r2SCAN predicts that Mg2ScPN4 [Pmn21] has an electronic permittivity of 4.69, an ionic permittivity of 5.61, a refractive index of 2.17, a birefringence of 0.101, a reflectance below the gap of 0.136 and an electronic polarisability of 12.3 Å³ per formula unit. r²SCAN+rVV10 gives ZrSnO3 [R-3] a volume of 17.2 Å³/atom. r²SCAN with spin–orbit coupling gives holes in AgCuZnSiTe4 [I-4] (remark: The undoped crystal's own electrons and holes change the coefficient by 10 μV/K or more up to 10¹⁹ per cm³ at 600 K and up to 10¹⁹ at 900 K, and the second set's often at heavier doping and lower temperature too. Those values, of which some even have their sign reversed, hang on the gap, and on giving electrons and holes the same relaxation time. r2SCAN usually makes a gap too narrow. HSE06 gives these bands a gap of 0.79 eV) a highest power factor over relaxation time (300 K) of 6.0 ×10¹⁰ W/(m K² s), a highest power factor over relaxation time (600 K) of 23 ×10¹⁰ W/(m K² s) and a highest power factor over relaxation time (900 K) of 44 ×10¹⁰ W/(m K² s). r²SCAN+U gives K6Na2MnW6O24·12H2O [R-3m] (remark: without LO-TO splitting) a top optical phonon of 3646 cm-1.